Calculated properties

* triclinic Rb2Sb2Se3S (P1), Se vacancy, Wyckoff position 1a (0.93, 0.46, 0.93): DD-RSH-CAM (remark: further charges may be stable) (2+/+) defect level above the top of the valence band 0.94 eV, (2+/+) defect level below the bottom of the conduction band 1.71 eV, (+/0) defect level above the top of the valence band 1.22 eV, (+/0) defect level below the bottom of the conduction band 1.44 eV
* rhombohedral tricalcium tungstate (Ca3WO6) (R-3), Ca vacancy, growth conditions most conducive to defect formation: r2SCAN with HSE06 band edges energy of defect formation with the Fermi level at the gap centre 2.00 eV
* monoclinic GaAl2Sb3 (Cc), Sb antisite on the Al site, Wyckoff position 4a (0.0, 0.42, 1.0): r2SCAN+rVV10 with HSE06 band edges (-/2-) defect level above the top of the valence band 1.46 eV, (-/2-) defect level below the bottom of the conduction band 0.13 eV
* hexagonal boron nitride, H–H defect pair (H(i)–H(i)): HSE06 (remark: H_i–H_i(+2) is lower with its parts further apart) (2+/0) defect level above the top of the valence band 1.08 eV, (2+/0) defect level below the bottom of the conduction band 4.47 eV
* LuBiSe3 (R3m): r2SCAN+rVV10 energy per unit area required to peel a layer from the bulk 21.2 meV Å⁻², exfoliation energy E_exf 61 meV per atom, vacuum level difference between the two sides of the monolayer 1.23 eV, overall nucleus-to-nucleus thickness of the 2D sheet 6.69 Å
* orthorhombic BaCaAu3(010) (Cmcm), terminated by Ca over Au: r²SCAN surface energy per unit area 0.65 J m⁻²
* ilmenite-type manganese metagermanate(01-12), terminated by O over O and Mn: r2SCAN+U surface relaxation Δz of the outer O atoms (relative to the slab center, outward positive) -0.04 Å
* BaNdGaO4 (P212121), Ga on Nd's site, in the growth that favours it most: r2SCAN with HSE06 band edges energy of defect formation with the Fermi level at the gap centre 2.64 eV
* monoclinic HfO2 (P21/c), N on O's site next to interstitial Cu: r²SCAN (remark: the host may rearrange around N_O–Cu_i(-2)) (0/2-) defect level above the top of the valence band 4.37 eV
* scheelite-type potassium pertechnetate(110), terminated by O over O, from the bulk band edges: r²SCAN ionisation energy 7.99 eV
* Sr6Y2Al4O15 (C2), Mn on Y's site: r2SCAN with HSE06 band edges unpaired electron number in the q = +1 state 3, unpaired electron number in the q = 0 state 4, unpaired electron number in the q = -1 state 5
* Ag2SO3 (P21/c), (010) surface, ending in Ag over Ag and O: r²SCAN surface energy per unit area 0.54 J m⁻²
* orthorhombic rubidium triiodide (RbI3) (Pnma), O incorporated on the I sublattice, 4c site (0.34, 0.25, 0.35): r2SCAN+rVV10 with HSE06 band edges unpaired electron number in the q = +1 state 0.00, unpaired electron number in the q = 0 state 1, unpaired electron number in the q = -1 state 0.00
* C5H8NO8PSr2 (P-1): r2SCAN+rVV10 energy above the hull (EAH) 146 meV per atom, cohesive energy of the solid 5.02 eV atom⁻¹, volumetric mass density 2.61 g/cm^3
* monoclinic InWO4(001) (P21/c), terminated by O over O and InW: r2SCAN+U surface energy per unit area 1.25 J m⁻²
* ScB12 (Fm-3m), (110) surface, ending in half a plane of ScB2 over 5 B: r²SCAN surface energy per unit area 2.62 J m⁻²
* titanium dioxide-II, Cl incorporated on the O sublattice: r2SCAN with HSE06 band edges (remark: further charges may be stable) PL band width W(300 K) for hole capture by the 0 state 0.56 eV
* pyrochlore Sc2Si2O7 (Fd-3m), self-trapped electron: r²SCAN polaron self-trapping energy 0.60 eV, level position below the CBM 1.41 eV, distortion energy E_dist 0.81 eV
* triclinic InGa7O12 (P-1), Pr incorporated on the In sublattice, growth conditions most conducive to defect formation: r2SCAN with HSE06 band edges energy of defect formation with the Fermi level at the gap centre 1.50 eV
* PrRh2P2 (P4/nmm), (001) surface, ending in half a plane of P over Pr: r²SCAN WF 4.12 eV
* orthorhombic tellurium dioxide (TeO2) (Fdd2), C incorporated on the O sublattice, growth conditions most conducive to defect formation: r2SCAN with HSE06 band edges ΔEf(q = +4) with the Fermi energy at the VBM -3.18 eV, ΔEf(q = +3) with the Fermi energy at the VBM -1.57 eV, ΔEf(q = +1) with the Fermi energy at the VBM 2.88 eV, ΔEf(q = 0) with the Fermi energy at the VBM 4.93 eV, ΔEf(q = -1) with the Fermi energy at the VBM 7.92 eV, ΔEf(q = -2) with the Fermi energy at the VBM 10.33 eV
* triclinic copper(II) triflate (CuC2S2O6F6) (P-1), (111) surface, terminated by CS over OF: r2SCAN+rVV10 surface relaxation Δz of the outer C atoms (relative to the slab center, outward positive) -0.66 Å, surface relaxation Δz of the outer S atoms (relative to the slab center, outward positive) 0.07 Å
* tetragonal Pt3Al(101) (I4/mcm), terminated by Pt over PtAl: r²SCAN surface energy per unit area 1.85 J m⁻²
* orthorhombic CsNbB2O6 (Pmn21), W incorporated on the Nb sublattice: r2SCAN with HSE06 band edges unpaired electron number in the q = +1 state 0.00, unpaired electron number in the q = 0 state 1, unpaired electron number in the q = -1 state 2